First-principles data

At the r2SCAN+rVV10 level, the etch step (*Si)3Si(OH) + HCl(g) → (*Si)3SiCl + H2O(g) (HCl replacing OH) on Si(111) surface with each topmost Si atom capped by a single OH (lateral cell size: 1.15 nm²) shows a zero-point energy correction to the reaction energy from separated reactants to separated products of 0.05 eV.
At the r2SCAN+rVV10 level, the etch step *MoCl + *Cl → MoCl2(g) (the Mo is an adatom, and takes Cl from the terrace) on Mo(110) with 0.9 Cl per nm² on its terrace (1.12 nm² cell) (remark: the initial surface has a lower form; the open-shell product is less sure) shows a ZPE correction to the reaction energy with products fully separated of -0.04 eV.